Relaxed structures from a DFT study of these cases:
- an O vacancy with added H near the interface of monoclinic HfO2(001) on amorphous SiO2
- an O vacancy near the interface of monoclinic HfO2(001) on amorphous SiO2

They can include metastable forms and reference structures, such as a clean host or a free molecule. Learned potentials proposed many of the starting structures, and made any amorphous part.

A periodic cell (HHf50O177Si39, charge +1), relaxed in r2SCAN:
267
Lattice="11.4649 0 0 0.1224 11.5557 0 0 0 26.6217" pbc="T T T"
O 0.531 4.084 0.05
O 10.48 1.839 0.104
O 2.878 8.653 0.073
O 7.934 8.836 0.112
O 3.442 11.326 0.1
O 1.197 6.732 0.22
O 6.134 4.171 0.316
O 2.772 2.302 0.514
O 9.624 5.296 0.527
O 0.582 9.303 0.509
O 7.445 0.263 0.612
O 5.48 7.027 0.717
Hf 5.675 11.402 0.658
Hf 3.571 6.789 0.887
Hf 9.988 9.014 0.97
Hf 0.769 2.236 1.218
Hf 7.746 4.499 1.25
Hf 9.114 0.789 1.398
Hf 4.702 3.197 1.379
Hf 2.39 10.095 1.546
Hf 0.121 5.587 1.578
Hf 6.816 8.004 1.68
O 1.177 0.314 1.784
O 8.293 2.692 1.825
O 3.597 4.929 1.753
O 5.839 9.742 1.895
O 10.624 7.359 2.018
O 5.451 1.456 2.37
O 10.114 10.695 2.407
O 0.892 3.778 2.542
O 7.732 6.174 2.474
O 3.266 8.348 2.562
O 10.8 1.75 2.748
O 8.602 8.674 2.739
O 6.281 4.029 2.84
O 3.826 10.964 2.798
O 1.621 6.266 2.871
O 3.513 2.861 3.217
O 10.294 5.113 3.228
O 8.114 0.556 3.281
O 1.223 9.735 3.276
O 5.857 7.581 3.488
Hf 0.195 0.003 3.655
Hf 7.128 2.296 3.683
Hf 2.607 4.631 3.696
Hf 9.484 6.972 3.716
Hf 4.814 9.354 3.746
Hf 3.953 1.065 4.017
Hf 10.844 3.362 4.146
Hf 1.753 7.939 4.131
Hf 8.65 10.311 4.1
Hf 6.302 5.7 4.175
O 1.916 0.792 4.422
O 8.839 3.026 4.532
O 4.305 5.392 4.503
O 6.634 10.029 4.477
O 11.209 7.555 4.601
O 5.843 1.322 5.048
O 1.286 3.653 5.098
O 8.2 5.938 5.131
O 10.524 10.56 5.063
O 3.625 8.262 5.168
O 11.129 1.481 5.36
O 6.585 3.794 5.41
O 8.933 8.396 5.404
O 4.351 10.734 5.365
O 2.054 6.096 5.46
O 3.572 2.08 5.888
O 1.343 9.002 5.935
O 8.253 11.336 5.929
O 10.478 4.412 5.956
O 5.94 6.626 6.061
Hf 1.575 1.754 6.282
Hf 6.259 10.988 6.293
Hf 8.47 4.053 6.352
Hf 3.918 6.374 6.393
Hf 10.836 8.635 6.36
Hf 9.873 0.434 6.721
Hf 5.287 2.764 6.71
Hf 3.085 9.673 6.745
Hf 0.751 5.075 6.784
Hf 7.688 7.352 6.797
O 6.721 9.154 7.128
O 2.133 11.474 7.08
O 8.957 2.255 7.193
O 4.355 4.556 7.173
O 11.333 6.89 7.294
O 6.18 1.073 7.693
O 1.62 3.373 7.705
O 10.852 10.299 7.671
O 8.558 5.662 7.783
O 3.976 7.984 7.785
O 0.065 1.297 7.973
O 6.997 3.629 8.025
O 4.764 10.552 7.952
O 2.432 5.922 8.11
O 9.339 8.195 8.078
O 8.768 0.082 8.539
O 4.217 2.438 8.512
O 1.968 9.315 8.539
O 11.092 4.709 8.603
O 6.634 7.034 8.707
Hf 5.68 8.852 8.924
Hf 1.074 11.152 8.905
Hf 7.853 1.873 8.952
Hf 3.307 4.213 8.999
Hf 10.214 6.517 9.089
Hf 4.665 0.631 9.3
Hf 0.079 2.9 9.348
Hf 7.107 5.184 9.418
Hf 9.383 9.86 9.37
Hf 2.446 7.587 9.454
O 2.683 0.295 9.723
O 7.397 9.5 9.785
O 9.571 2.423 9.925
O 5.094 4.934 9.884
O 0.534 7.012 10.021
O 11.263 10.148 10.232
O 6.516 0.81 10.336
O 1.906 3.251 10.285
O 8.925 5.389 10.416
O 4.434 7.785 10.381
O 5.112 10.237 10.538
O 0.443 1.036 10.585
O 7.257 3.287 10.611
O 2.871 5.614 10.743
O 9.713 7.913 10.791
O 4.24 1.835 11.018
O 11.117 3.946 11.205
O 2.106 8.81 11.161
O 8.978 10.954 11.152
Hf 4.766 6.147 11.5
Hf 2.306 1.297 11.574
Hf 9.097 3.615 11.623
O 6.739 6.149 11.613
Hf 7.083 10.406 11.65
Hf 0.128 8.264 11.769
Hf 10.623 0.008 11.869
Hf 6.005 2.034 11.94
Hf 1.349 4.695 11.9
Hf 3.852 9.518 11.954
O 3.05 11.203 12.337
Hf 8.49 7.041 12.406
O 7.594 8.736 12.477
O 1.475 6.827 12.654
O 11.008 9.852 12.735
O 9.607 1.735 12.819
O 2.53 3.128 12.756
O 5.09 4.012 12.81
O 7.294 0.578 12.907
O 3.981 7.636 12.996
O 7.483 3.036 13.147
O 5.49 10.332 13.125
O 0.724 0.717 13.155
O 9.225 4.978 13.152
O 10.503 7.032 13.208
H 5.922 4.113 13.333
O 4.888 1.367 13.516
O 0.39 4.7 13.612
Si 8.228 1.679 13.706
Si 3.641 3.784 13.707
O 3.234 5.362 13.683
Si 2.694 6.91 13.7
Si 10.539 5.532 13.984
O 1.612 9.873 14.284
Si 5.214 11.492 14.261
Si 0.882 11.363 14.495
O 3.803 3.181 15.132
O 2.295 7.484 15.14
O 3.982 10.896 15.1
O 10.835 11.12 15.067
O 8.203 1.633 15.322
O 6.195 0.113 15.426
O 8.954 9.204 15.41
Si 8.312 7.644 15.484
O 10.432 5.313 15.573
Si 1.575 8.876 15.588
O 1.633 0.485 15.693
O 11.487 8.705 15.939
Si 10.309 9.846 15.967
O 6.838 7.813 16.208
Si 6.889 1.282 16.277
Si 2.967 11.138 16.316
O 5.98 2.64 16.447
Si 4.585 3.465 16.53
O 4.716 5.076 16.596
O 2.389 9.667 16.749
O 9.115 7.011 16.855
Si 10.272 5.919 17.078
O 3.533 0.351 17.543
O 0.215 6.587 17.537
O 4.67 7.623 17.514
O 10.161 10.384 17.468
O 3.55 2.988 17.649
Si 6.203 8.209 17.63
O 7.2 0.712 17.75
Si 4.251 6.084 17.808
O 6.403 9.794 17.837
O 2.677 5.985 18.078
O 10.008 4.778 18.245
Si 3.117 1.648 18.433
O 1.536 1.593 18.7
Si 1.263 6.368 18.746
Si 7.041 10.979 18.734
O 6.76 7.533 19.02
O 5.084 5.519 19.074
Si 10.063 10.562 19.061
O 8.475 10.625 19.421
O 10.735 0.346 19.479
O 1.415 7.708 19.622
Si 10.748 4.393 19.673
O 0.702 5.18 19.69
O 4.005 1.667 19.758
O 10.799 9.336 19.831
Si 0.396 1.437 19.851
O 11.062 2.832 19.909
Si 6.209 6.31 19.923
O 5.923 11.261 19.871
O 7.437 5.345 20.286
Si 0.766 8.906 20.467
O 1.837 10.133 20.457
Si 4.858 0.701 20.724
O 9.856 4.824 20.959
O 1.195 1.003 21.22
O 5.464 6.715 21.324
O 5.918 1.619 21.52
Si 8.37 4.964 21.549
Si 2.206 11.233 21.606
O 3.82 11.508 21.614
O 5.249 4.113 21.941
O 0.546 8.479 22.024
O 7.786 3.554 22.169
Si 6.287 2.938 22.361
Si 5.049 5.639 22.464
O 8.313 6.173 22.659
O 3.56 5.771 23.031
O 1.702 10.598 23.036
Si 0.733 9.315 23.395
O 6.002 5.828 23.764
O 6.067 2.443 23.901
Si 7.397 6.586 23.948
O 10.762 9.788 23.953
O 7.12 8.148 24.243
O 10.126 0.689 24.33
O 11.243 2.979 24.414
O 1.717 4.681 24.353
Si 3.237 5.168 24.508
O 8.27 10.406 24.502
O 3.523 1.427 24.589
O 1.317 8.378 24.584
O 10.714 5.498 24.759
Si 9.802 10.754 24.799
Si 4.809 2.422 24.89
O 4.152 3.887 24.922
Si 0.341 4.356 25.057
Si 11.084 1.607 25.203
O 8.135 6.003 25.279
Si 7.269 9.393 25.285
O 3.471 6.236 25.648
O 1.117 1.065 25.684
O 5.934 10.177 25.715
Si 9.67 6.2 25.766
Si 2.753 1.093 25.977
O 10.131 7.707 26.017
Si 1.376 8.212 26.183
O 5.209 1.83 26.372
O 9.967 10.76 26.423

A periodic cell (HHf50O177Si39, charge -1), relaxed in r2SCAN:
267
Lattice="11.4649 0 0 0.1224 11.5557 0 0 0 26.6217" pbc="T T T"
O 10.491 1.832 0.108
O 0.535 4.079 0.052
O 2.879 8.645 0.082
O 7.932 8.826 0.103
O 3.452 11.318 0.097
O 1.185 6.727 0.2
O 6.156 4.165 0.304
O 2.773 2.296 0.506
O 9.627 5.294 0.51
O 0.583 9.302 0.511
O 7.454 0.254 0.606
O 5.46 7.025 0.727
Hf 5.681 11.402 0.687
Hf 3.554 6.779 0.928
Hf 9.988 9.01 0.979
Hf 0.776 2.224 1.234
Hf 7.76 4.487 1.254
Hf 9.117 0.783 1.412
Hf 4.724 3.191 1.389
Hf 0.128 5.579 1.588
Hf 2.4 10.088 1.564
O 3.61 4.906 1.742
Hf 6.813 7.991 1.685
O 1.19 0.308 1.781
O 8.311 2.683 1.818
O 5.848 9.735 1.89
O 10.628 7.35 2
O 5.462 1.436 2.354
O 10.123 10.683 2.398
O 0.903 3.767 2.541
O 7.734 6.165 2.457
O 3.279 8.339 2.567
O 10.809 1.736 2.747
O 8.607 8.666 2.716
O 6.288 4.009 2.826
O 1.653 6.26 2.84
O 3.842 10.954 2.794
O 3.534 2.85 3.217
O 10.303 5.103 3.211
O 8.125 0.551 3.276
O 1.234 9.726 3.276
O 5.869 7.576 3.486
Hf 7.141 2.292 3.704
Hf 2.613 4.617 3.71
Hf 9.487 6.968 3.717
Hf 0.327 11.554 3.674
Hf 4.826 9.349 3.767
Hf 3.962 1.054 4.038
Hf 8.658 10.299 4.111
Hf 10.854 3.353 4.166
Hf 6.307 5.685 4.182
Hf 1.767 7.926 4.151
O 1.928 0.779 4.412
O 8.852 3.014 4.527
O 4.312 5.38 4.483
O 6.644 10.025 4.464
O 11.221 7.535 4.583
O 5.858 1.318 5.04
O 1.304 3.64 5.089
O 8.211 5.933 5.104
O 10.538 10.554 5.055
O 3.642 8.251 5.174
O 11.146 1.473 5.355
O 6.6 3.786 5.389
O 2.066 6.084 5.441
O 8.944 8.396 5.356
O 4.366 10.724 5.366
O 3.584 2.054 5.889
O 10.492 4.41 5.939
O 1.356 8.984 5.928
O 8.264 11.323 5.918
O 5.943 6.6 6.042
Hf 1.587 1.734 6.304
Hf 6.265 10.966 6.317
Hf 8.475 4.047 6.372
Hf 3.925 6.353 6.409
Hf 10.841 8.623 6.359
Hf 9.878 0.425 6.749
Hf 5.309 2.752 6.732
Hf 0.765 5.058 6.807
Hf 7.694 7.352 6.788
Hf 3.099 9.64 6.783
O 6.713 9.142 7.105
O 2.149 11.446 7.067
O 8.993 2.257 7.189
O 4.364 4.535 7.151
O 11.363 6.889 7.288
O 6.188 1.04 7.69
O 1.621 3.343 7.686
O 8.588 5.663 7.744
O 10.869 10.275 7.663
O 4.002 7.943 7.799
O 0.085 1.268 7.971
O 7.001 3.593 7.989
O 9.336 8.198 7.99
O 4.767 10.521 7.959
O 2.449 5.894 8.095
O 8.78 0.081 8.52
O 4.233 2.423 8.508
O 1.994 9.276 8.545
O 11.099 4.689 8.58
O 6.662 7.049 8.645
Hf 1.107 11.124 8.914
Hf 7.859 1.873 8.969
Hf 3.349 4.216 9.033
Hf 5.68 8.824 8.963
Hf 10.222 6.526 9.082
Hf 4.682 0.618 9.325
Hf 0.087 2.891 9.354
Hf 7.109 5.222 9.431
Hf 9.404 9.819 9.368
Hf 2.493 7.518 9.53
O 2.694 0.27 9.719
O 5.125 4.904 9.84
O 7.404 9.524 9.756
O 9.581 2.403 9.931
O 0.573 6.897 10.048
O 11.285 10.175 10.225
O 1.916 3.274 10.26
O 6.514 0.863 10.354
O 8.952 5.388 10.393
O 4.462 7.778 10.442
O 5.133 10.251 10.541
O 0.47 1.048 10.585
O 7.281 3.302 10.576
O 9.793 7.994 10.587
O 2.929 5.625 10.741
O 4.219 1.806 11.005
O 2.077 8.806 11.144
O 8.988 10.99 11.106
O 11.12 3.936 11.193
Hf 2.318 1.291 11.593
Hf 9.085 3.65 11.607
Hf 4.958 6.022 11.595
Hf 7.089 10.458 11.623
Hf 11.524 8.268 11.727
Hf 10.627 0.024 11.846
Hf 1.351 4.728 11.867
Hf 3.84 9.475 11.936
Hf 5.96 2.171 11.979
O 3.047 11.177 12.338
O 4.934 4.001 12.538
O 7.732 8.808 12.451
O 1.403 6.847 12.632
Hf 8.226 6.984 12.688
O 10.991 9.865 12.725
O 9.643 1.698 12.821
O 2.432 3.119 12.762
O 7.286 0.572 12.91
O 7.547 3.024 13.103
O 3.886 7.726 13.076
O 5.511 10.28 13.12
O 0.727 0.706 13.161
O 9.185 4.976 13.194
O 6.259 6.468 13.21
O 10.387 7.071 13.195
O 4.884 1.326 13.492
Si 3.668 3.823 13.55
O 0.356 4.739 13.579
Si 8.247 1.663 13.665
O 3.155 5.372 13.682
Si 2.627 6.912 13.676
Si 10.519 5.572 13.95
H 5.891 6.847 14.021
Si 5.217 11.454 14.226
O 1.574 9.85 14.294
Si 0.867 11.347 14.484
O 3.887 3.225 14.99
O 2.182 7.427 15.144
O 3.985 10.859 15.084
O 10.818 11.133 15.076
O 8.196 1.622 15.294
O 6.177 0.087 15.421
O 8.905 9.257 15.538
O 10.437 5.386 15.562
Si 8.312 7.685 15.552
Si 1.53 8.842 15.58
O 1.626 0.447 15.698
O 11.442 8.72 15.972
Si 10.3 9.889 16
Si 6.884 1.271 16.233
O 6.802 7.787 16.227
Si 2.962 11.084 16.289
O 5.968 2.616 16.449
Si 4.573 3.447 16.422
O 4.703 5.056 16.607
O 2.381 9.616 16.734
O 9.095 7.025 16.914
Si 10.276 5.944 17.071
O 3.507 0.28 17.546
O 3.494 2.928 17.5
O 4.641 7.601 17.532
O 10.211 10.458 17.499
O 0.206 6.619 17.561
Si 6.165 8.2 17.645
O 7.218 0.696 17.713
Si 4.232 6.052 17.808
O 6.385 9.783 17.844
O 2.66 5.96 18.101
O 10.021 4.786 18.234
Si 3.102 1.626 18.358
O 1.526 1.577 18.689
Si 7.041 10.985 18.705
Si 1.258 6.392 18.756
O 6.729 7.534 19.037
O 5.059 5.507 19.091
Si 10.063 10.59 19.084
O 8.467 10.623 19.415
O 10.712 0.374 19.551
O 1.434 7.739 19.621
O 4.009 1.7 19.679
Si 10.745 4.416 19.668
O 0.682 5.228 19.723
O 10.8 9.356 19.849
O 5.924 11.289 19.842
Si 0.402 1.457 19.854
O 11.085 2.86 19.904
Si 6.179 6.306 19.93
O 7.413 5.345 20.285
O 1.836 10.17 20.448
Si 0.776 8.932 20.466
Si 4.853 0.744 20.664
O 9.835 4.826 20.949
O 1.207 1.041 21.227
O 5.445 6.725 21.333
O 5.909 1.662 21.467
Si 8.354 4.976 21.545
O 3.702 0 21.573
Si 2.215 11.266 21.597
O 5.229 4.13 21.949
O 0.577 8.497 22.023
O 7.77 3.571 22.174
Si 6.27 2.952 22.353
Si 5.037 5.654 22.481
O 8.304 6.194 22.641
O 1.726 10.619 23.026
O 3.553 5.796 23.053
Si 0.755 9.336 23.396
O 6.008 5.834 23.765
O 6.051 2.423 23.878
Si 7.399 6.603 23.945
O 10.777 9.81 23.93
O 7.109 8.161 24.235
O 10.123 0.694 24.332
O 11.249 2.973 24.419
O 1.72 4.671 24.355
Si 3.235 5.171 24.529
O 8.28 10.396 24.491
O 3.519 1.424 24.587
O 1.333 8.403 24.586
O 10.721 5.493 24.75
Si 9.808 10.753 24.798
Si 4.806 2.416 24.89
O 4.163 3.887 24.899
Si 0.344 4.351 25.065
Si 11.091 1.6 25.211
O 8.15 6.012 25.257
Si 7.268 9.401 25.29
O 1.122 1.043 25.668
O 3.466 6.227 25.672
O 5.939 10.192 25.71
Si 9.681 6.206 25.76
Si 2.755 1.083 25.982
O 10.135 7.716 25.995
Si 1.379 8.214 26.189
O 5.216 1.831 26.364
O 9.976 10.75 26.414

A periodic cell (HHf50O177Si39, charge -1), relaxed in r2SCAN:
267
Lattice="11.4649 0 0 0.1224 11.5557 0 0 0 26.6217" pbc="T T T"
O 0.53 4.068 0.046
O 10.487 1.822 0.102
O 2.874 8.632 0.082
O 7.932 8.824 0.103
O 3.448 11.306 0.094
O 1.173 6.718 0.193
O 6.15 4.152 0.292
O 2.767 2.283 0.501
O 9.635 5.283 0.516
O 0.58 9.295 0.504
O 7.45 0.252 0.593
O 5.45 7.021 0.727
Hf 5.678 11.395 0.685
Hf 3.545 6.77 0.937
Hf 9.987 9.002 0.976
Hf 0.772 2.215 1.227
Hf 7.754 4.479 1.24
Hf 9.112 0.775 1.404
Hf 4.722 3.18 1.382
Hf 0.129 5.569 1.583
Hf 2.399 10.078 1.56
O 3.61 4.892 1.738
Hf 6.811 7.983 1.678
O 1.189 0.299 1.777
O 8.31 2.678 1.81
O 5.855 9.733 1.894
O 10.63 7.343 1.996
O 5.462 1.427 2.35
O 7.732 6.158 2.443
O 10.121 10.676 2.394
O 0.904 3.759 2.534
O 3.281 8.335 2.568
O 10.808 1.727 2.742
O 8.607 8.657 2.712
O 6.288 4.002 2.814
O 1.663 6.256 2.827
O 3.843 10.945 2.79
O 3.534 2.84 3.211
O 10.308 5.096 3.209
O 8.115 0.539 3.263
O 1.23 9.716 3.269
O 5.868 7.569 3.478
Hf 7.14 2.285 3.695
Hf 2.617 4.608 3.703
Hf 9.49 6.961 3.71
Hf 0.328 11.546 3.668
Hf 4.829 9.343 3.765
Hf 3.963 1.046 4.033
Hf 1.77 7.919 4.147
Hf 8.659 10.294 4.105
Hf 10.859 3.345 4.158
Hf 6.308 5.678 4.17
O 1.93 0.765 4.409
O 8.856 2.996 4.522
O 4.313 5.376 4.473
O 6.649 10.004 4.474
O 11.225 7.527 4.578
O 5.86 1.311 5.037
O 1.308 3.631 5.081
O 8.21 5.926 5.084
O 10.539 10.546 5.052
O 3.645 8.244 5.175
O 8.949 8.39 5.349
O 11.15 1.463 5.352
O 6.601 3.78 5.374
O 2.069 6.079 5.429
O 4.373 10.716 5.366
O 3.584 2.046 5.875
O 10.495 4.404 5.926
O 1.359 8.982 5.921
O 8.267 11.335 5.899
O 5.945 6.608 6.027
Hf 1.591 1.725 6.299
Hf 6.272 10.963 6.317
Hf 8.48 4.037 6.355
Hf 3.927 6.349 6.402
Hf 10.845 8.616 6.353
Hf 9.885 0.412 6.742
Hf 5.309 2.743 6.723
Hf 0.77 5.051 6.794
Hf 7.696 7.35 6.774
Hf 3.102 9.63 6.787
O 4.363 4.525 7.128
O 6.747 9.161 7.14
O 2.163 11.442 7.073
O 9.022 2.254 7.2
O 11.37 6.886 7.282
O 6.191 1.032 7.696
O 1.617 3.334 7.673
O 8.59 5.667 7.701
O 10.875 10.266 7.664
O 4.016 7.936 7.807
O 0.091 1.252 7.973
O 7.012 3.565 7.961
O 9.337 8.194 7.985
O 4.771 10.514 7.959
O 2.45 5.897 8.078
O 8.752 0.05 8.492
O 4.214 2.403 8.483
O 1.996 9.265 8.542
O 11.111 4.686 8.563
O 6.652 7.041 8.622
Hf 1.121 11.116 8.915
Hf 7.878 1.863 8.956
Hf 3.351 4.215 9.022
Hf 5.681 8.819 8.966
Hf 10.233 6.52 9.07
Hf 4.675 0.618 9.319
Hf 0.098 2.89 9.346
Hf 7.108 5.208 9.381
Hf 9.415 9.806 9.364
Hf 2.498 7.495 9.547
O 2.704 0.26 9.737
O 5.135 4.83 9.788
O 9.596 2.378 9.947
O 7.421 9.434 9.854
O 0.579 6.881 10.067
O 11.275 10.207 10.228
O 1.921 3.275 10.252
O 8.969 5.343 10.304
O 6.516 0.833 10.37
O 4.464 7.79 10.465
O 5.144 10.264 10.53
O 0.491 1.064 10.587
O 7.295 3.272 10.554
O 9.832 8.002 10.568
O 2.945 5.628 10.707
O 4.235 1.824 10.998
O 2.055 8.843 11.132
O 8.967 11.062 11.05
O 11.127 3.951 11.174
Hf 5.088 6.023 11.537
Hf 2.335 1.308 11.599
Hf 9.093 3.694 11.574
Hf 7.063 10.566 11.563
Hf 11.526 8.277 11.741
Hf 10.602 0.084 11.817
Hf 1.365 4.755 11.846
Hf 3.816 9.481 11.945
Hf 5.964 2.218 11.986
O 3.077 11.208 12.37
O 4.958 4.036 12.546
O 1.416 6.849 12.59
O 8.12 9.032 12.656
O 10.786 9.874 12.691
O 9.661 1.745 12.83
O 2.452 3.149 12.752
H 9.046 9.364 12.789
O 7.314 0.629 12.894
Hf 8.136 6.977 12.861
O 6.252 6.692 13.002
O 0.7 0.656 13.147
O 7.573 3.087 13.099
O 5.587 10.284 13.082
O 9.167 5.116 13.159
O 3.772 7.911 13.208
O 10.444 7.166 13.299
O 4.921 1.324 13.485
Si 3.675 3.884 13.545
O 0.327 4.759 13.546
Si 8.26 1.721 13.667
O 3.138 5.411 13.681
Si 2.598 6.946 13.692
Si 10.538 5.638 13.959
Si 5.252 11.443 14.204
O 1.47 9.792 14.267
Si 0.826 11.313 14.48
O 3.901 3.254 14.972
O 4.001 10.843 15.031
O 10.78 11.13 15.084
O 2.039 7.362 15.157
O 8.182 1.658 15.294
O 6.199 0.071 15.41
O 10.42 5.374 15.56
Si 1.48 8.813 15.586
O 8.887 9.249 15.617
O 1.626 0.397 15.666
Si 8.295 7.675 15.652
O 11.419 8.759 16.082
Si 10.274 9.918 16.059
Si 6.877 1.269 16.233
Si 2.98 11.049 16.243
O 6.808 7.768 16.33
Si 4.549 3.436 16.427
O 5.936 2.591 16.459
O 4.694 5.032 16.662
O 2.415 9.578 16.677
O 9.113 7.002 16.97
Si 10.292 5.915 17.083
O 3.506 0.249 17.509
O 3.442 2.887 17.466
O 10.187 10.553 17.53
O 0.232 6.579 17.551
O 4.62 7.595 17.587
O 7.217 0.692 17.712
Si 6.134 8.212 17.708
Si 4.235 6.038 17.853
O 6.344 9.8 17.861
O 10.039 4.762 18.247
O 2.668 5.929 18.158
Si 3.076 1.582 18.33
O 1.503 1.5 18.681
Si 7.024 10.993 18.715
Si 1.26 6.391 18.773
O 5.074 5.512 19.136
O 6.702 7.582 19.112
Si 10.038 10.615 19.12
O 8.441 10.622 19.439
O 10.676 0.388 19.634
O 1.427 7.764 19.599
O 3.981 1.676 19.654
Si 10.752 4.416 19.692
O 0.666 5.263 19.768
O 10.786 9.363 19.844
Si 0.403 1.447 19.876
O 11.127 2.87 19.914
O 5.913 11.298 19.854
Si 6.178 6.327 19.978
O 7.421 5.372 20.314
Si 0.765 8.943 20.459
O 1.82 10.185 20.45
Si 4.832 0.75 20.66
O 9.829 4.803 20.97
O 1.217 1.052 21.247
O 5.445 6.739 21.381
O 5.881 1.682 21.453
O 3.697 0.001 21.583
Si 8.352 4.97 21.568
Si 2.211 11.268 21.608
O 5.218 4.139 21.962
O 0.571 8.497 22.014
O 7.758 3.563 22.18
Si 6.254 2.955 22.354
Si 5.029 5.656 22.511
O 8.307 6.174 22.679
O 1.722 10.611 23.032
O 3.543 5.799 23.071
Si 0.75 9.327 23.393
O 6 5.816 23.798
O 6.039 2.412 23.874
O 10.771 9.797 23.928
Si 7.39 6.586 23.972
O 7.103 8.147 24.245
O 10.118 0.682 24.326
O 1.706 4.666 24.35
O 11.242 2.961 24.413
Si 3.22 5.16 24.538
O 8.274 10.386 24.487
O 3.511 1.407 24.583
O 1.329 8.391 24.58
O 10.703 5.478 24.747
Si 9.802 10.742 24.794
Si 4.795 2.402 24.886
O 4.144 3.871 24.899
Si 0.331 4.34 25.06
Si 11.086 1.588 25.205
O 8.135 6.002 25.293
Si 7.264 9.393 25.291
O 1.116 1.029 25.664
O 3.455 6.208 25.686
O 5.933 10.181 25.711
Si 9.678 6.196 25.767
Si 2.748 1.069 25.978
O 10.13 7.707 25.992
Si 1.374 8.204 26.184
O 5.208 1.818 26.359
O 9.971 10.742 26.41
